First-principles data

Crystal	Symmetry	Functional	Result
HfZr₃Sb₂	#115	r2SCAN	interband imaginary permittivity ε″ at 3 eV 12; interband imaginary permittivity ε″ at 5 eV 9.4
Sc₂Zn₂Sn	#127	r2SCAN	interband imaginary permittivity ε″ at 0.5 eV 21; interband imaginary permittivity ε″ at 0.75 eV 27; interband imaginary permittivity ε″ at 1 eV 36; interband imaginary permittivity ε″ at 1.25 eV 32; interband imaginary permittivity ε″ at 1.5 eV 23; interband imaginary permittivity ε″ at 2 eV 22